Calculated properties

Calculations on Al incorporated on the Si sublattice complexed with vanadium incorporated on the Si sublattice in 4H-CSi (4H polytype, charge -1, spin 1/2, on the hexagonal site of Si and the quasi-cubic site of Si, about Cs symmetry, nucleus: V with 4 C at 1.92 to 1.98 Å, part of the defect and with the most spin) with PBEsol on HSE06 geometries yield a net spin on the atom (in its Voronoi cell) of 0.905 electrons. With DD-PBE0 on HSE06 geometries, we obtain for N on O's site next to Nb on Hf's site in monoclinic HfO2 (P21/c) (charge +1, spin 1/2, on the O site with 3 Hf at a mean 2.08 Å, about C1 symmetry, nucleus: Hf with 6 O at 2.02 to 2.25 Å and 1 N at 2.23 Å, 2.23 Å from the atom with the most spin) (remark: this charge is never the stable one) a net spin on the atom (in its Voronoi cell) of -0.006 electrons.